According to SevenNet-0 (machine-learned potential), GaH6Ti in R-3m, No. 166 has a ΔE_f of 0.18 eV per atom.